| Compound | Case | Method | Remark | Result |
|---|---|---|---|---|
| (0001) face of beta-Si₃N₄ bearing 6.0 NH₂ and 6.0 NH species per square nanometre | Al atom (bonded to H and 2 C, and to N of the surface) of intact adsorbed AlHMe2, coverage 0.67 per nm² | r2SCAN ΔSCF on r2SCAN+rVV10 geometries | not checked against measurements | core-level Al 2p3/2 binding-energy shift (relative to Al bonded to H and 2 C in gaseous AlHMe2) -3.49 eV; initial-state part of the Al 2p3/2 shift (relative to Al bonded to H and 2 C in gaseous AlHMe2) -2.09 eV; final-state (screening) part of the Al 2p3/2 shift (relative to Al bonded to H and 2 C in gaseous AlHMe2) -1.40 eV |
| amorphous In-Ga-Zn oxide (In:Ga:Zn = 4:2:3) | O atom (bonded to 4 In; 3.01 Å from the defect) at interstitial H (charge +1; as a hydroxyl; nearest metals Zn at 2.3 Å, Zn at 2.6 Å, Zn at 2.7 Å, In at 2.8 Å and In at 2.8 Å) | LAK on r2SCAN geometries | such values missed their lab check; a learned potential made the glass | oxygen-17 quadrupolar coupling C_Q 1.75 MHz |